At the PBEsol+SOC level, a substitutional N impurity at the C site (site 2 of 7) in TaSi6C7 (R3m) (14.3% N doping) shows an average DOS within approximately ±0.4 eV of the Fermi level of 0.166 states/eV per atom.

At the optB88-vdW level, a neutral Se vacancy (site 1 of 5) in a sheet of Hf2TaSSe5 (27-atom supercell) (remark: doubtful) shows an average DOS within approximately ±0.4 eV of the Fermi level of 0.382 states/eV per atom.